Simulation summary

MoB2 (molybdenum diboride) (space group P6/mmm, #191) (on the lattice of VB2) was studied in vdW-DF-cx, where its density of states within about 0.2 eV of the Fermi level equals 0.400 states/eV per atom and its mean Fermi velocity equals 7.432 10⁵ m/s.
BaSc2ZrO6 (space group R32, #155) was studied in rigid-ion Morse (force field), where its volume equals 13.2 Å³/atom.
Au2BiCl (space group R3m, #160) was studied in DFT (r2SCAN), where its volume equals 27.6 Å³/atom.
Co (space group Fm-3m) was studied in DFT (r2SCAN), where its elastic Debye temperature equals 521.7 K. In experiments on Co (Fm-3m), the Debye temperature is 410 K (cubic).